Relaxed structures from a DFT study of C on Si's site near the interface of SiO2 on 4H-SiC(1-100)

They can include metastable forms and reference structures, such as a clean host or a free molecule. Learned potentials proposed many of the starting structures, and made any amorphous part.

A periodic cell (C81H4O69Si111, charge +1, net moment 1 μB), relaxed in HSE06:
265
Lattice="12.3112 0 0 0 10.0772 0 -0.1149 0.7693 25.09" pbc="T T T"
Si 7.637 5.136 0.234
Si 4.535 5.254 0.192
C 7.766 7.043 0.21
C 1.5 7.165 0.242
C 4.611 7.166 0.176
H 3.045 10.013 0.179
Si 1.49 5.274 0.322
Si 10.753 5.126 0.375
C 10.746 7.016 0.37
Si 6.103 2.667 1.147
Si 3.036 2.766 1.143
C 6.078 4.554 1.074
Si 3.062 7.746 1.14
Si 6.171 7.749 1.069
Si -0.006 2.633 1.17
Si 9.197 2.678 1.244
C -0.001 4.52 1.183
C 9.165 4.523 1.161
C 3.041 4.659 1.196
Si 9.221 7.74 1.205
Si 12.287 7.744 1.183
C 3.053 9.615 1.203
C 6.178 9.633 1.168
C 9.203 9.636 1.192
C 12.247 9.622 1.205
Si 1.51 0.181 2.049
Si 4.601 0.188 2.028
C 1.537 2.074 2.042
C 4.56 2.086 2.015
Si 7.674 0.175 2.097
Si 10.735 0.173 2.105
C 7.641 2.07 2.075
C 10.755 2.066 2.083
Si 6.114 5.205 2.889
Si 9.189 5.203 2.934
C 3.058 7.129 2.925
C 6.155 7.105 2.864
C 12.291 7.093 2.943
Si 3.051 5.243 2.956
Si 12.291 5.193 2.954
C 9.214 7.099 2.956
Si 1.519 2.702 3.821
Si 4.577 2.704 3.803
Si 7.658 2.7 3.833
Si 10.751 2.698 3.84
C 1.517 4.591 3.848
C 4.589 4.594 3.814
C 7.649 4.588 3.811
C 10.737 4.586 3.825
Si 1.518 7.742 3.824
Si 4.608 7.746 3.785
Si 7.67 7.73 3.815
Si 10.755 7.727 3.837
C 1.507 9.629 3.825
C 4.602 9.634 3.807
C 7.675 9.617 3.851
C 10.745 9.615 3.859
Si 3.054 0.183 4.697
Si 6.129 0.185 4.705
Si 9.211 0.181 4.731
Si 12.288 0.183 4.721
C -0.022 2.08 4.715
C 3.05 2.078 4.703
C 6.118 2.078 4.693
C 9.207 2.078 4.718
Si 1.509 5.229 5.617
Si 4.59 5.23 5.585
Si 7.662 5.228 5.588
Si 10.743 5.228 5.597
C 1.514 7.123 5.607
C 4.6 7.125 5.573
C 7.671 7.12 5.591
C 10.751 7.118 5.609
Si -0.03 2.713 6.482
Si 3.045 2.712 6.469
Si 6.126 2.711 6.455
Si 9.214 2.712 6.487
C 3.054 4.602 6.497
C 6.121 4.598 6.466
C 9.209 4.601 6.481
C 12.272 4.602 6.5
Si -0.027 7.749 6.496
Si 3.059 7.748 6.475
Si 6.134 7.752 6.465
Si 9.212 7.75 6.482
C -0.025 9.636 6.495
C 3.049 9.636 6.476
C 6.133 9.639 6.477
C 9.218 9.638 6.5
C 4.59 2.088 7.325
C 7.666 2.09 7.346
Si 4.59 10.27 7.344
C 1.501 2.089 7.36
C 10.755 2.098 7.394
Si 1.511 10.272 7.368
Si 7.674 10.275 7.357
Si 10.757 10.277 7.385
Si 6.121 5.239 8.226
C 6.142 7.131 8.236
Si 3.052 5.237 8.278
Si 9.212 5.243 8.254
Si 12.263 5.24 8.276
C -0.035 7.132 8.283
C 3.059 7.131 8.264
C 9.214 7.136 8.26
Si 1.491 2.715 9.124
Si 4.592 2.724 9.071
Si 7.665 2.727 9.106
C 7.657 4.613 9.088
Si 1.513 7.76 9.144
Si 4.617 7.75 9.125
Si 7.675 7.768 9.127
C 4.595 9.634 9.112
C 7.682 9.653 9.129
Si 10.758 2.732 9.177
C 1.488 4.605 9.151
C 4.607 4.612 9.165
C 10.729 4.623 9.208
Si 10.735 7.767 9.167
C 1.506 9.647 9.15
C 10.764 9.656 9.166
C 3.055 2.068 9.917
C 6.111 2.094 9.946
C 9.197 2.103 10.006
Si 3.063 10.249 10
Si 6.128 10.289 9.966
Si 9.221 10.299 10.016
C -0.009 2.119 10.11
Si -0.014 10.292 10.072
Si 7.648 5.262 10.824
Si 1.478 5.26 10.912
C 1.514 7.15 10.927
C 4.655 7.138 10.914
C 7.677 7.161 10.911
Si 4.641 5.247 10.969
Si 10.716 5.283 11.006
C 10.715 7.176 10.978
Si 3.041 2.727 11.612
Si 6.068 2.707 11.69
C 3.028 4.615 11.741
C 6.137 9.712 11.733
Si 9.213 2.719 11.768
C 6.206 4.582 11.843
C 9.119 4.598 11.77
Si 3.105 7.727 11.762
Si -0.031 7.789 11.799
Si 6.164 7.837 11.78
Si 9.175 7.85 11.826
C 3.079 9.599 11.79
C 9.225 9.726 11.805
Si -0.005 2.778 11.924
C -0.054 4.676 11.933
C -0.006 9.654 11.874
C 4.525 2.131 12.595
C 7.607 2.163 12.611
Si 4.598 10.315 12.637
Si 7.652 10.38 12.613
C 1.628 2.085 12.67
C 10.734 2.115 12.697
Si 1.58 10.258 12.688
Si 10.767 10.322 12.745
O 8.699 4.968 13.131
O 3.256 6.959 13.22
O 12.219 7.134 13.309
Si 2.966 5.372 13.435
O 6.36 7.534 13.413
Si 7.158 4.469 13.485
O 8.961 7.598 13.461
Si 0.067 5.543 13.61
H 10.653 2.489 13.725
O 7.319 2.864 13.86
O 2.149 2.552 13.955
H 4.649 9.864 14.043
Si 3.787 2.838 14.131
O 7.608 9.782 14.133
O 1.543 5.276 14.197
Si 7.636 8.159 14.224
O 1.749 9.777 14.232
O 3.995 4.471 14.322
O 10.84 9.845 14.315
O 6.649 5.149 14.844
O 11.366 5.159 14.843
O 4.28 2.235 15.528
O 2.884 7.841 15.735
Si 1.821 9.087 15.682
O 7.629 7.906 15.822
Si 11.218 9.515 15.844
O 0.276 8.653 16.007
Si 11.292 4.779 16.395
Si 6.194 5.246 16.367
O 5.255 6.543 16.541
O 10.836 3.265 16.633
O 9.954 8.789 16.551
O 11.44 0.78 16.688
Si 4.072 7.625 16.834
O 2.352 10.168 16.783
Si 4.248 2.959 16.973
O 7.807 5.248 17.02
O 5.558 3.943 17.065
O 10.002 5.682 17.054
Si 8.472 8.51 17.072
O 4.701 9.116 17.117
O 2.96 3.933 17.154
O 0.375 5.027 17.202
C 8.792 5.975 17.334
Si 11.614 2.123 17.497
O 0.858 2.525 17.632
Si 3.655 10.22 17.761
Si 1.502 3.992 17.852
O 4.221 1.661 17.96
O 8.589 7.077 17.976
O 7.723 9.596 17.997
O 3.287 7.154 18.167
O 11.017 2.087 18.983
O 8.567 3.758 19.2
O 3.273 9.603 19.217
O 1.756 4.298 19.407
Si 3.32 8.003 19.55
O 9.581 9.549 19.588
Si 7.997 9.93 19.608
O 7.802 1.414 20.111
O 4.741 7.625 20.199
O 2.025 7.584 20.384
O 11.652 7.989 20.36
O 7.029 8.953 20.471
Si 11.301 2.023 20.582
Si 8.485 2.853 20.575
Si 10.677 9.23 20.74
Si 1.195 4.259 20.927
O 0.183 2.996 21.05
O 11.589 10.555 20.965
O 0.41 5.663 21.137
Si 0.613 7.268 21.09
Si 6.039 7.819 21.125
O 9.906 2.494 21.249
O 6.806 6.4 21.292
O 7.852 4.01 21.548
O 2.437 4.067 21.975
O 9.67 8.928 21.957
Si 7.796 5.511 22.227
O 9.183 6.388 22.325
O 0.65 7.889 22.563
O 5.469 8.209 22.567
Si 9.347 7.838 23.078
O 2.951 8.953 23.128
Si 2.753 4.472 23.517
Si 4.484 8.881 23.636
Si 1.42 8.778 23.654
O 0.771 10.284 23.693
O 5.023 10.43 23.719
O 4.102 5.385 23.772
O 7.352 5.373 23.778
O 10.508 0.845 23.909
O 7.669 0.886 23.872
O 1.474 5.396 23.916
O 7.979 8.186 23.915
O 10.627 8.062 24.047
H 10.671 5.474 24.053
Si 11.995 1.02 24.583
Si 6.19 1.085 24.565
Si 9.088 1.192 24.622
O 2.866 3.233 24.591
O -0.083 2.636 24.781
O 5.96 2.691 24.759
O 9.099 2.812 24.831

A periodic cell (C81H4O69Si111), relaxed in HSE06:
265
Lattice="12.3112 0 0 0 10.0772 0 -0.1149 0.7693 25.09" pbc="T T T"
Si 7.635 5.078 0.181
Si 4.519 5.223 0.171
C 7.766 6.994 0.169
C 4.606 7.137 0.17
H 3.045 9.989 0.179
Si 1.48 5.256 0.327
C 1.5 7.147 0.25
Si 10.748 5.09 0.375
C 10.741 6.978 0.353
Si 6.098 2.64 1.141
Si 3.026 2.746 1.128
C 6.073 4.526 1.051
Si 3.064 7.723 1.14
Si 6.175 7.712 1.05
Si 9.192 2.649 1.245
Si 12.299 2.612 1.178
C -0.006 4.498 1.195
C 9.156 4.492 1.156
C 3.034 4.637 1.194
Si 9.214 7.702 1.183
Si 12.279 7.721 1.173
C 3.052 9.592 1.203
C 6.177 9.601 1.164
C 9.199 9.603 1.191
C 12.241 9.601 1.204
Si 1.507 0.16 2.049
Si 4.602 0.164 2.025
C 1.534 2.052 2.044
C 4.553 2.063 2.009
Si 7.67 0.147 2.095
Si 10.729 0.147 2.106
C 7.635 2.043 2.075
C 10.749 2.042 2.09
Si 6.114 5.182 2.875
Si 9.184 5.18 2.928
C 3.06 7.109 2.926
C 6.157 7.081 2.854
C 9.211 7.076 2.945
C 12.288 7.075 2.94
Si 3.05 5.222 2.955
Si 12.287 5.174 2.96
Si 1.52 2.684 3.824
Si 4.576 2.685 3.801
Si 7.655 2.679 3.833
Si 10.747 2.68 3.846
C 4.59 4.576 3.812
C 7.646 4.567 3.81
C 10.732 4.568 3.83
Si 1.519 7.724 3.823
Si 4.612 7.726 3.782
Si 7.67 7.708 3.81
Si 10.752 7.707 3.833
C 1.509 9.612 3.827
C 4.603 9.615 3.806
C 1.517 4.575 3.853
C 7.674 9.597 3.852
C 10.742 9.596 3.861
Si 3.057 0.166 4.7
Si 6.129 0.168 4.708
Si 9.208 0.164 4.735
Si 12.288 0.168 4.722
C -0.023 2.065 4.719
C 3.051 2.063 4.708
C 6.115 2.062 4.697
C 9.203 2.062 4.725
Si 1.512 5.216 5.625
Si 4.594 5.215 5.589
Si 7.662 5.213 5.592
Si 10.741 5.214 5.605
C 1.521 7.11 5.607
C 4.605 7.111 5.571
C 7.673 7.105 5.59
C 10.753 7.105 5.608
Si -0.028 2.703 6.489
Si 3.051 2.7 6.479
Si 6.127 2.698 6.464
Si 9.211 2.701 6.496
C 3.059 4.592 6.509
C 6.124 4.586 6.476
C 9.206 4.59 6.493
C 12.274 4.593 6.508
Si -0.021 7.738 6.494
Si 3.069 7.736 6.481
Si 6.138 7.738 6.47
Si 9.214 7.738 6.484
C -0.021 9.627 6.495
C 3.058 9.626 6.48
C 6.135 9.626 6.48
C 9.217 9.627 6.503
C 4.595 2.078 7.341
C 1.505 2.083 7.366
C 7.665 2.082 7.36
C 10.754 2.092 7.399
Si 1.518 10.265 7.37
Si 4.597 10.259 7.359
Si 7.673 10.265 7.366
Si 10.759 10.271 7.386
Si 6.126 5.23 8.245
C 6.148 7.122 8.241
Si 3.061 5.231 8.297
Si 9.211 5.236 8.273
Si 12.267 5.235 8.289
C -0.021 7.128 8.277
C 3.075 7.124 8.272
C 9.221 7.129 8.26
Si 1.496 2.716 9.134
Si 4.603 2.715 9.095
Si 7.664 2.721 9.128
C 7.657 4.607 9.117
Si 4.632 7.742 9.149
Si 1.527 7.758 9.146
Si 7.681 7.76 9.132
C 1.518 9.646 9.146
C 4.607 9.627 9.13
C 7.681 9.647 9.135
Si 10.757 2.732 9.186
C 1.491 4.606 9.168
C 4.616 4.605 9.189
C 10.731 4.622 9.225
Si 10.751 7.765 9.159
C 10.769 9.657 9.161
C 3.062 2.068 9.929
C 6.117 2.087 9.986
C 9.198 2.104 10.018
Si 3.072 10.247 10.012
Si 6.139 10.277 10.006
Si 9.219 10.301 10.015
C -0.007 2.129 10.108
Si -0.004 10.3 10.061
Si 1.477 5.267 10.939
Si 7.646 5.256 10.869
C 4.68 7.133 10.943
C 1.536 7.154 10.924
C 7.695 7.156 10.905
Si 4.654 5.241 11.008
Si 10.719 5.285 11.036
C 10.747 7.177 10.954
Si 3.048 2.735 11.625
Si 6.078 2.7 11.747
Si 9.205 2.715 11.792
C 3.03 4.623 11.759
C 9.114 4.596 11.812
Si 3.119 7.728 11.779
Si -0.007 7.805 11.788
Si 6.205 7.813 11.827
Si 9.215 7.85 11.783
C 3.086 9.601 11.799
C 0.011 9.667 11.843
C 6.15 9.69 11.78
C 9.228 9.725 11.786
Si -0.007 2.803 11.927
C 6.215 4.577 11.913
C 12.252 4.704 11.983
C 4.52 2.124 12.631
C 1.62 2.109 12.653
C 7.613 2.131 12.667
C 10.741 2.123 12.68
Si 1.582 10.285 12.677
Si 4.601 10.306 12.665
Si 7.673 10.332 12.677
Si 10.776 10.334 12.691
O 8.711 4.929 13.184
O 3.264 6.968 13.241
O -0.032 7.193 13.304
O 6.484 7.443 13.436
O 9.093 7.54 13.388
Si 2.962 5.38 13.46
Si 7.175 4.461 13.612
H 10.666 2.46 13.722
Si 0.052 5.613 13.695
O 2.122 2.588 13.934
O 7.323 2.835 13.91
H 4.644 9.845 14.069
Si 3.757 2.846 14.158
O 1.545 5.301 14.229
O 7.685 9.652 14.168
O 10.845 9.842 14.229
O 1.763 9.872 14.23
O 4.007 4.477 14.321
Si 7.801 8.023 14.252
O 6.773 5.078 15.045
O 11.368 5.395 14.96
O 4.148 2.256 15.587
Si 1.801 9.296 15.73
O 7.997 7.586 15.78
O 2.802 7.999 15.781
Si 11.174 9.892 15.8
O 0.241 9.091 16.124
O 11.178 1.381 16.23
O 5.162 6.61 16.44
Si 6.131 5.294 16.517
Si 11.16 5.432 16.591
O 9.998 9.165 16.585
Si 4.038 7.719 16.821
O 2.374 10.356 16.815
Si 4.102 3.049 17.005
O 10.604 3.93 16.993
O 10.106 6.62 17.049
Si 9.047 7.94 16.989
O 5.408 3.98 17.089
O 2.884 4.115 17.131
O 4.68 9.208 17.138
Si 11.444 2.553 17.298
O 0.696 2.925 17.253
O 0.36 5.489 17.294
O 7.363 5.481 17.609
Si 1.397 4.287 17.756
Si 3.654 10.322 17.81
O 4.137 1.783 18.04
O 8.058 8.64 18.138
O 3.279 7.225 18.166
C 7.992 4.921 18.649
O 11.193 2.002 18.783
O 7.803 3.607 18.82
O 3.279 9.659 19.25
O 1.659 4.325 19.354
O 8.704 5.58 19.351
Si 8.09 9.643 19.489
Si 3.356 8.054 19.554
O 9.699 9.658 19.602
O 7.723 1.226 19.793
Si 8.207 2.783 20.241
O 4.788 7.662 20.161
O 11.787 8.161 20.343
Si 11.215 2.108 20.39
O 2.111 7.612 20.448
O 7.124 8.851 20.538
O 9.732 2.641 20.734
Si 10.737 9.321 20.77
Si 1.105 4.312 20.871
O 11.505 0.65 21.045
O 0.011 3.125 20.983
O 0.391 5.747 21.104
Si 0.66 7.337 21.085
Si 6.064 7.758 21.129
O 6.708 6.29 21.33
O 7.691 3.855 21.432
O 2.335 4.066 21.947
O 9.729 8.837 21.93
Si 7.757 5.358 22.149
O 9.128 6.29 22.286
O 0.656 7.888 22.588
O 5.46 8.172 22.56
Si 9.338 7.741 23.025
O 2.953 8.951 23.142
Si 2.698 4.455 23.486
Si 4.489 8.853 23.626
O 7.374 5.247 23.746
Si 1.428 8.772 23.669
O 0.779 10.278 23.708
O 5.028 10.401 23.715
O 4.055 5.363 23.752
O 10.503 0.812 23.909
O 7.669 0.85 23.874
O 1.434 5.382 23.921
O 7.98 8.141 23.874
O 10.606 7.976 24.024
H 10.671 5.42 24.059
Si 11.988 1.004 24.582
Si 6.191 1.055 24.561
Si 9.085 1.157 24.622
O 2.834 3.221 24.573
O -0.099 2.621 24.787
O 5.954 2.659 24.758
O 9.1 2.776 24.836

A periodic cell (C81H4O69Si111, charge -1, net moment 1 μB), relaxed in HSE06:
265
Lattice="12.3112 0 0 0 10.0772 0 -0.1149 0.7693 25.09" pbc="T T T"
Si 7.637 5.132 0.203
Si 4.535 5.252 0.178
C 7.769 7.042 0.21
C 1.502 7.162 0.239
C 4.613 7.164 0.172
H 3.048 10.007 0.175
Si 1.491 5.272 0.317
Si 10.755 5.121 0.366
C 10.746 7.011 0.366
Si 6.105 2.669 1.139
Si 3.037 2.768 1.128
C 6.08 4.554 1.068
Si 3.066 7.743 1.129
Si 6.175 7.746 1.059
Si -0.004 2.632 1.165
Si 9.198 2.678 1.236
C 0.001 4.518 1.184
C 9.165 4.521 1.155
C 3.043 4.659 1.194
Si 9.222 7.737 1.198
Si 12.288 7.741 1.174
C 3.055 9.613 1.2
C 6.178 9.632 1.165
C 9.205 9.635 1.187
C 12.249 9.621 1.202
Si 1.512 0.179 2.042
Si 4.605 0.187 2.02
C 1.54 2.072 2.038
C 4.56 2.086 2.01
Si 7.676 0.173 2.087
Si 10.735 0.17 2.096
C 7.643 2.069 2.071
C 10.757 2.065 2.081
Si 3.054 5.242 2.95
Si 6.117 5.205 2.877
Si 9.191 5.202 2.923
Si 12.293 5.192 2.949
C 3.062 7.129 2.921
C 6.158 7.104 2.861
C 12.294 7.092 2.94
C 9.218 7.098 2.954
Si 1.523 2.701 3.814
Si 4.58 2.703 3.795
Si 7.661 2.7 3.825
Si 10.754 2.698 3.834
C 1.521 4.591 3.845
C 4.593 4.594 3.81
C 7.652 4.587 3.806
C 10.739 4.585 3.822
Si 1.521 7.741 3.818
Si 4.613 7.745 3.779
Si 7.674 7.729 3.809
Si 10.758 7.726 3.832
C 1.511 9.629 3.821
C 4.605 9.634 3.803
C 7.678 9.617 3.846
C 10.748 9.615 3.854
Si -0.02 0.183 4.715
Si 3.058 0.182 4.692
Si 6.133 0.185 4.699
Si 9.214 0.18 4.726
C -0.018 2.08 4.71
C 3.053 2.078 4.698
C 6.12 2.078 4.688
C 9.21 2.077 4.714
Si 1.513 5.229 5.613
Si 4.595 5.229 5.58
Si 7.666 5.228 5.582
Si 10.746 5.227 5.593
C 1.519 7.123 5.603
C 4.604 7.126 5.568
C 7.676 7.12 5.587
C 10.756 7.118 5.606
Si -0.025 2.713 6.478
Si 3.05 2.712 6.465
Si 6.13 2.711 6.451
Si 9.217 2.712 6.483
C 3.059 4.603 6.492
C 6.126 4.598 6.461
C 9.212 4.601 6.478
C 12.276 4.603 6.495
Si -0.022 7.748 6.494
Si 3.065 7.748 6.474
Si 9.216 7.75 6.481
Si 6.139 7.751 6.463
C -0.02 9.636 6.489
C 3.054 9.637 6.47
C 6.137 9.639 6.47
C 9.222 9.638 6.495
C 4.595 2.089 7.32
C 7.67 2.091 7.342
Si 4.595 10.271 7.342
C 1.506 2.09 7.354
C 10.759 2.099 7.387
Si 1.516 10.273 7.365
Si 7.678 10.275 7.354
Si 10.762 10.277 7.382
Si 6.127 5.24 8.225
C 6.148 7.132 8.231
Si 3.059 5.237 8.276
Si 9.216 5.243 8.255
Si 12.268 5.24 8.275
C -0.029 7.133 8.278
C 3.066 7.132 8.26
C 9.219 7.136 8.256
Si 1.496 2.716 9.122
Si 4.599 2.725 9.071
Si 7.67 2.729 9.107
C 1.494 4.606 9.143
C 7.662 4.615 9.086
Si 1.52 7.761 9.144
Si 4.626 7.751 9.128
Si 7.68 7.768 9.13
C 1.513 9.648 9.142
C 4.6 9.635 9.106
C 7.686 9.654 9.121
Si 10.763 2.732 9.175
C 4.614 4.614 9.159
C 10.735 4.624 9.203
Si 10.74 7.766 9.17
C 10.769 9.656 9.157
C 3.062 2.071 9.91
C 6.116 2.096 9.944
C 9.203 2.104 9.999
Si 3.068 10.251 10
Si 6.133 10.291 9.968
Si 9.225 10.299 10.013
C -0.004 2.118 10.1
Si -0.008 10.29 10.069
Si 7.651 5.261 10.833
Si 1.484 5.26 10.911
C 4.668 7.142 10.911
C 1.523 7.151 10.919
C 7.684 7.161 10.907
Si 4.653 5.248 10.971
Si 10.724 5.282 11.012
C 10.72 7.176 10.974
Si 3.05 2.731 11.611
Si 6.075 2.713 11.698
C 3.037 4.62 11.726
C 6.142 9.713 11.728
Si 9.219 2.719 11.769
C 6.213 4.584 11.846
C 9.123 4.597 11.769
Si 3.114 7.73 11.757
Si -0.024 7.785 11.803
Si 6.179 7.839 11.797
Si 9.179 7.851 11.835
C 3.083 9.602 11.783
C 9.229 9.726 11.789
Si -0.001 2.781 11.92
C -0.043 4.676 11.924
C 0.002 9.652 11.86
C 4.53 2.131 12.592
C 7.615 2.161 12.603
Si 4.604 10.317 12.636
Si 7.66 10.375 12.615
C 1.633 2.088 12.656
C 10.742 2.113 12.687
Si 1.582 10.26 12.69
Si 10.771 10.317 12.738
O 8.702 4.967 13.122
O 3.277 6.966 13.207
O 12.232 7.123 13.299
Si 2.983 5.379 13.428
O 6.384 7.543 13.419
Si 7.164 4.478 13.528
O 8.968 7.601 13.455
Si 0.069 5.528 13.631
H 10.666 2.486 13.717
O 7.326 2.858 13.847
O 2.152 2.562 13.934
H 4.653 9.859 14.039
Si 3.789 2.843 14.137
O 7.618 9.779 14.122
O 1.565 5.285 14.176
O 1.75 9.788 14.227
O 4.014 4.472 14.285
Si 7.659 8.155 14.271
O 10.834 9.804 14.274
O 11.391 5.095 14.817
O 6.648 5.143 14.865
O 4.252 2.252 15.537
O 2.858 7.868 15.731
Si 1.795 9.108 15.697
Si 11.193 9.556 15.838
O 7.65 7.926 15.851
O 0.252 8.68 15.996
Si 11.179 4.87 16.428
Si 6.26 5.303 16.439
O 11.477 0.883 16.532
O 5.215 6.569 16.479
O 9.933 8.896 16.559
O 10.793 3.332 16.676
O 9.922 5.828 16.796
Si 4.07 7.65 16.816
O 2.32 10.192 16.791
Si 4.221 3.025 16.975
O 5.512 3.992 17.048
O 2.93 4.007 17.117
O 4.673 9.16 17.089
O 0.326 5.105 17.191
O 7.678 5.408 17.166
Si 8.493 8.48 17.153
Si 11.606 2.172 17.452
O 0.856 2.592 17.525
C 8.828 5.918 17.644
Si 1.455 4.061 17.794
Si 3.638 10.261 17.755
O 4.163 1.713 17.955
O 7.715 9.628 18.003
O 8.673 7.179 18.124
O 3.291 7.194 18.163
O 11.168 1.938 18.961
O 8.72 3.651 19.031
O 3.282 9.635 19.217
O 1.722 4.315 19.37
Si 3.324 8.033 19.546
O 9.571 9.605 19.611
Si 7.974 9.995 19.606
O 7.738 1.411 20.172
O 4.721 7.639 20.231
Si 8.516 2.943 20.369
O 2.015 7.626 20.374
O 11.64 8.016 20.369
O 7.032 8.949 20.467
Si 11.279 2.015 20.567
Si 10.658 9.266 20.743
Si 1.167 4.262 20.887
O 11.594 10.557 21.038
O 0.173 3.002 21.05
O 0.417 5.682 21.13
Si 0.601 7.287 21.066
Si 6.063 7.82 21.108
O 9.889 2.474 21.197
O 6.803 6.4 21.312
O 7.869 3.972 21.574
O 2.42 4.078 21.953
O 9.667 8.923 21.972
Si 7.806 5.452 22.182
O 9.181 6.367 22.356
O 0.657 7.877 22.564
O 5.489 8.212 22.57
Si 9.34 7.822 23.064
O 2.956 8.948 23.133
Si 2.741 4.471 23.487
Si 1.422 8.771 23.639
Si 4.495 8.876 23.617
O 0.788 10.282 23.706
O 5.008 10.433 23.73
O 4.087 5.386 23.767
O 7.345 5.375 23.768
O 10.514 0.835 23.917
O 7.665 0.878 23.882
O 1.465 5.389 23.919
O 7.99 8.207 23.932
O 10.626 8.048 24.048
H 10.683 5.458 24.051
Si 11.999 1.017 24.573
Si 6.188 1.085 24.554
Si 9.088 1.19 24.604
O 2.863 3.238 24.58
O -0.079 2.633 24.783
O 5.955 2.689 24.76
O 9.104 2.806 24.831
